DFT results

Q: What does HISS give for a Si dangling bond (backed by two C and one O) with added H near the interface of SiO2 on 3C-SiC(001) (0.8 Å into the 3C-SiC from interface 2) (remark: one site in one model; a lower structure may be missing; the same calculation in HSE06 missed its lab check)?
A: The binding energy of H relative to a free H atom (positive if bound), charge state 0 before and after binding is 3.49 eV, the binding energy (positive if bound) relative to a free H atom (Fermi level at the VBM of 3C-SiC) is 1.39 eV, the binding energy (positive if bound) relative to a free H atom (Fermi level at mid-gap of 3C-SiC) is 2.76 eV and the binding energy (positive if bound) relative to a free H atom (Fermi level at the CBM of 3C-SiC) is 3.49 eV.

Task: estimate the r2SCAN meta-GGA result for N on O's site with added H near the interface of amorphous Al2O3 on β-Ga2O3(-201) (1.1 Å into the β-Ga2O3 from interface 1) (remark: one site in one model; the passivant doesn't stay bonded at the defect; includes a wider rearrangement of the stack; not checked against measurements).
Answer: binding energy (positive if bound) relative to a free H atom (Fermi level at the VBM of β-Ga2O3) 4.99 eV

Q: What does HSE06 hybrid DFT give for an N dangling bond back-bonded to two Si with H added, near the interface of Si₃N₄ with the polar faces of GaN (a-Si₃N₄/GaN(0001) Ga-face, interface 1, 5.4 Å into the a-Si₃N₄) (remark: one site in one model; a lower structure may be missing; a form with H as a separate proton is probably lower; not checked against measurements)?
A: The binding energy of H relative to a free H atom (positive if bound), charge state 0 before and after binding is 4.76 eV and the binding energy relative to an isolated H atom (positive if bound) with the Fermi level at the valence band maximum of GaN is 3.16 eV.

Task: estimate the HISS result for Mg on Ga's site with added H near the interface of Al2O3 on GaN(0001) (Al₂O₃/GaN interface 1, gallium-polar (0001) orientation of the GaN, 6.2 Å into the GaN) (remark: one site in one model; not checked against measurements).
Answer: binding energy of H relative to a free H atom (positive if bound), charge state 0 before and after binding 3.94 eV, binding energy relative to an isolated H atom (positive if bound) with the Fermi level at the valence band maximum of GaN 3.94 eV, hydrogen binding energy referenced to the isolated atom (Fermi energy at the center of the GaN bandgap, positive if favorable) 2.34 eV and energy cost of removing the bound H as a free atom with EF at the conduction band edge of GaN 0.32 eV

Q: What does r2SCAN meta-GGA give for an N vacancy with added H near the interface of SiO2 on the polar faces of GaN (1.3 Å into the GaN from interface 1, the Ga face, (0001), of GaN against SiO2) (remark: one site in one model; the defect moves or rebonds away from this site; includes a wider rearrangement of the stack; its depth differs with its charge; not checked against measurements)?
A: The binding energy of H relative to a free H atom (positive if bound), charge state +1 before and after binding is 2.02 eV, the binding energy of H relative to a free H atom (positive if bound), charge state 0 before and after binding is 3.33 eV and the energy cost of removing the bound H as a free atom with EF at the conduction band edge of GaN is 3.33 eV.

Task: estimate the r²SCAN+rVV10 result for an O dangling bond (backed by one Si) with added H near the interface of amorphous SiO2 on monolayer MoS2 (depth in a-SiO₂ = 0.7 Å, relative to interface 2) (remark: one site in one model; includes a wider rearrangement of the stack; the defect moves or rebonds away from this site; a lower structure may be missing; the same calculation in HSE06 missed its lab check).
Answer: binding energy of H relative to a free H atom (positive if bound), charge state 0 before and after binding 5.14 eV and binding energy relative to a free H atom, positive if bound, Fermi level at the valence-band top of 1L MoS₂ 4.39 eV

Q: What does r2SCAN meta-GGA give for C on O's site with added H near the interface of amorphous SiO2 on amorphous InGaZnO4 (model 2) (1.9 Å into the amorphous InGaZnO4 from interface 1) (remark: one site in one model; includes a wider rearrangement of the stack; an unsure charge correction; the passivant doesn't stay bonded at the defect; its depth differs with its charge; not checked against measurements)?
A: The energy released on binding a free H atom, with the Fermi level at the valence-band maximum of amorphous InGaZnO₄ is 4.57 eV, the energy gain on capture of a free H atom (positive if bound), Fermi level at the centre of the a-InGaZnO₄ gap is 3.81 eV and the energy required to remove the H atom to a free atom, with the Fermi level at the CBM of amorphous InGaZnO₄ is 3.06 eV.

Task: estimate the HISS result for H at an O vacancy near the interface of Al-doped HfO₂/SiO₂ on Si(001) (0.5 Å into the amorphous SiO2 from interface 2, the first interface of SiO2 with HfO2) (remark: one site in one model; the passivant doesn't stay bonded at the defect; not checked against measurements).
Answer: energy gained on binding a free hydrogen atom when the Fermi level lies at the conduction band minimum of silicon 2.59 eV